First-principles data

crystal  space group  system  lab value  functional  remark  result
alpha-Ta₂C  -  -  a = 3.103, c = 4.938 Å (β, hexagonal)  PBEsol  -  a-axis length 3.096 Å; c-axis lattice parameter 4.926 Å
PdCoO₂ delafossite  -  -  -  PBEsol  doubtful: it includes the strain energy of another functional's geometry  E_form -0.9 eV per atom
rhombohedral beryllium zinc selenide (BeZnSe₂)  #160  neutral interstitial H, 28-atom cell, from the pure elements  -  r2SCAN  -  E_form 2.2 eV
Pb2SnSe2Te  Imm2  -  -  PBEsol  -  E_form -0.4 eV per atom
orthorhombic Hg1 Mg3 S2 Se2  #38  -  -  MACE-MPA-0 (machine-learned potential)  -  average volume per atom 26 Å3/atom
monoclinic lanthanum zirconium silicide (LaZr₃Si₄)  #6  under -0.75% of biaxial strain in the (001) plane (on the ordered crystal's own axes)  -  PBE  -  a-axis length 5.474 Å; lattice parameter b 3.797 Å; c-axis lattice parameter 7.509 Å
orthorhombic lanthanum antimonide (LaSb₂)  #64  (110) surface plane, 6.7 Å film  -  PBEsol  -  WF 3.9 eV
orthorhombic Ge1 O4 Si1  #20  -  -  PBE  -  calculated band-gap energy 4.5 eV